Calculated properties

compound	case	method	shortest center-to-ligand Ru-C distance [Å]	longest center-to-ligand Ru–C distance [Å]	smallest C–Ru–C bond angle [deg]	largest angle subtended at Ru by two C atoms [deg]	smallest C-Ru-vtms angle [degrees]	largest C-Ru-vtms angle [degrees]
gaseous Ru(vtms)(CO)3	name: tricarbonyl(vinyltrimethylsilane)ruthenium	ωB97X-D3(BJ)	1.842	2.161	91	107	90	132